Simulation summary

Formula	System	Theory	Remark	Result
subsurface oxygen occupying an interstitial position in Ru(10-11)	1.5 O atoms/nm², most stable site up to 2.15 Å deep	r²SCAN+rVV10 on rescaled rev-vdW-DF2 geometries	the same calculation in rev-vdW-DF2 missed its lab check on pure metals	absorption energy E_abs (O from gaseous H2O minus H2, negative values exothermic) 2.47 eV; energy referenced to oxygen adsorbed on the surface 3.16 eV
subsurface interstitial N under the W(100) surface	1.2 N atoms/nm², most stable site 2.15 to 4.3 Å deep	BEEF-vdW on rescaled rev-vdW-DF2 geometries	the same calculation in rev-vdW-DF2 missed its lab check on pure metals	solution energy of nitrogen with respect to gaseous NH3 less 3/2 H2 (exothermic negative) 2.04 eV; energy referenced to nitrogen adsorbed on the surface 3.14 eV
interstitial B in the subsurface region of the N-terminated ε-TaN (10-11) surface	1.2 B atoms/nm², most stable site 2.15 to 4.3 Å deep	rev-vdW-DF2	this method missed its lab check on pure metals	solution energy of boron with respect to gaseous BH3 less 3/2 H2 (exothermic negative) 3.02 eV; energy referenced to boron adsorbed on the surface 3.53 eV
subsurface hydrogen occupying an interstitial position in Mo(110)	1.8 H atoms/nm², most stable site 2.15 to 4.3 Å deep	BEEF-vdW on rescaled rev-vdW-DF2 geometries	-	hydrogen absorption energy E_abs referenced to gas-phase 1/2 H2 (negative values are exothermic) 0.77 eV